formula & symmetry & case & method & remark & barrier to splitting gaseous H2O in r2SCAN [eV] \\
\hline
Co19Si8B4 & C2 & (110) surface & r²SCAN & on the Co side of (110), with the saddle 0.05 eV below the gas & 0.00 \\